a (100)-oriented Au1 Pd1 surface [P4/nmm, No. 129] (d_slab = 8.6 Å) was studied in revPBE (remark: doubtful: it includes the strain energy of another functional's geometry), where its surface energy per unit area equals 1.1 J/m2.

Within r2SCAN, a (110)-oriented B1 O4 Sb1 surface [I4_1/amd, No. 141] (d_slab = 4.4 Å) is found to have an average nearest-neighbour interatomic distance of 1.600 Å, a film thickness (nucleus to nucleus) of 4.130 Å and a min. internuclear distance of 1.483 Å.

A two-dimensional (2D) nanosheet of S4 Sn1 Ta1 [P2/m, No. 10] (1L) was studied in PBE+D3(BJ), where its average nearest-neighbour interatomic distance equals 2.494 Å, its separation of the outermost nuclei along the surface normal equals 2.904 Å, its lattice parameter a equals 3.506 Å and its b-axis lattice constant equals 6.464 Å.

Within rev-vdW-DF2, SrMg3Se4 [Pm-3m] is found to have a mean atomic volume of 24 Å³ per atom.

A neutral Al-on-Ge antisite in SrAlGe [P-6m2] (24-atom cell) was studied in r2SCAN, where its average outward displacement of the defect's nearest neighbors equals 0.004 Å and its maximum host-atom displacement equals 0.021 Å.

Within r2SCAN, a (010)-oriented Al3 Ga1 S6 surface [Cm, No. 8] (d_slab = 5.4 Å) (remark: doubtful: it includes the strain energy of another functional's geometry) is found to have a surface energy per unit area of 0.4 J/m2.

In2 S1 Se1 [P3m1, No. 156] was studied in GW (G0W0@PBE), where its calculated energy gap equals 1.0 eV.

A neutral N vacancy (next to 6 In) in ScInN2 [R-3m] (32-atom cell) was studied in r2SCAN, where its average outward displacement of the defect's nearest neighbors equals 0.011 Å and its maximum host-atom displacement equals 0.017 Å.